According to LDA (VWN), tetragonal Ru<sub>4</sub>Cu (space group I4/m) has a density of electronic states g(E) within roughly 0.2 eV on either side of the Fermi level of 1.274 states/eV per atom.
According to vdW-DF-C09, trigonal IrCu<sub>3</sub>Al<sub>6</sub> (space group P3m1) has a density of electronic states g(E) within roughly 0.2 eV on either side of the Fermi level of 0.179 states/eV per atom.
At the v2-sregTM level, monoclinic PdTeI<sub>2</sub> (space group P2<sub>1</sub>/m) ([100], [010] shear strain component = +1.5%) (remark: doubtful: this method may have relaxed the cell to another structure than the given one) shows a density of electronic states g(E) within roughly 0.2 eV on either side of the Fermi level of 0.082 states/eV per atom.
According to HISS, rhombohedral PtIr<sub>2</sub>Ge<sub>4</sub> (space group R-3m) has a density of electronic states g(E) within roughly 0.2 eV on either side of the Fermi level of 0.279 states/eV per atom.
At the DFT (PBEsol) level, rhombohedral ScBiFe<sub>2</sub>O<sub>6</sub> (space group R3) (spin-paired calculation) shows a density of electronic states g(E) within roughly 0.2 eV on either side of the Fermi level of 0.937 states/eV per atom and an energy relative to the ferromagnetically initialized state of 290.5 meV per Fe atom.
At the DFT (PBEsol) level, δ′-niobium mononitride ([0001], [1-100] shear strain component = +3.38%) shows a density of electronic states g(E) within roughly 0.2 eV on either side of the Fermi level of 0.210 states/eV per atom, a Fermi velocity averaged over the Fermi surface of 4.686 10⁵ m/s, an E(ε) − E(0) of 7.876 meV per atom and a τ<sub>shear</sub> of 7.143 GPa.
When unstrained NpCo2 (cubic Laves phase (MgCu2 type), Fd-3m) is measured, the ordered moment is 0.5 μB (for Np, neutron diffraction or Mössbauer). At the DFT (PBEsol) level, cubic NpCo<sub>2</sub> (space group Fd-3m) ((001) biaxial strain, ε = +0.75%) shows a density of electronic states g(E) within roughly 0.2 eV on either side of the Fermi level of 2.391 states/eV per atom, a max. atomic spin moment m<sub>s</sub> of 0.000 Bohr magnetons, an E(ε) − E(0) of 5.009 meV per atom and an average in-plane normal stress (+ tensile, − compressive) of 4.009 GPa.
At the r2SCAN meta-GGA level, tetragonal Cu<sub>8</sub>Ga (space group I4/mmm) shows a density of electronic states g(E) within roughly 0.2 eV on either side of the Fermi level of 0.314 states/eV per atom, a G<sub>H</sub> of 49.74 GPa, an isotropic Young's modulus in the Voigt–Reuss–Hill (VRH) scheme of 134.9 GPa, an elastic stiffness coefficient c<sub>11</sub> of 253.0 GPa, an elastic stiffness coefficient c<sub>12</sub> of 79.06 GPa and an elastic stiffness coefficient c<sub>13</sub> of 139.5 GPa.
At the WC level, orthorhombic ScFeC<sub>2</sub> (space group Amm2) shows a density of electronic states g(E) within roughly 0.2 eV on either side of the Fermi level of 0.563 states/eV per atom, a Fermi velocity averaged over the Fermi surface of 2.274 10⁵ m/s, a spin polarization around the Fermi energy of -25.78 % and a max. atomic spin moment m<sub>s</sub> of 0.773 Bohr magnetons.
According to AM05, Ca2TiRh3 (space group R-3m) has a density of electronic states g(E) within roughly 0.2 eV on either side of the Fermi level of 0.804 states/eV per atom.
According to DFT (PBEsol), Ag6Au2In (space group Immm) has a density of electronic states g(E) within roughly 0.2 eV on either side of the Fermi level of 0.274 states/eV per atom.
According to AM05, rock-salt indium(II) telluride (-2.4% strain applied along the [111] axis) has a density of electronic states g(E) within roughly 0.2 eV on either side of the Fermi level of 0.468 states/eV per atom, a Fermi velocity averaged over the Fermi surface of 9.851 10⁵ m/s, an E(ε) − E(0) of 2.085 meV per atom and a longitudinal stress in uniaxial tension (+) or compression (−) of -0.961 GPa.